Si(100)-(2×1), with one H on each dimer atom, surface Si atom (bonded to 3 Si, and to N of the adsorbate; level with the adsorbate-free surface's top heavy atom) beside the adsorbed product of the step Si-H* + Hf(NEtMe)4 → Si-NEtMe* + HfH(NEtMe)3, coverage 0.85 per nm² / r2SCAN+rVV10 (remark: the product may have lower forms) / minimum Si–Si bond length 2.36 angstrom / upper end of the Si–Si bond-length range 2.41 angstrom / length of the Si-N bond to the adsorbed species 1.73 angstrom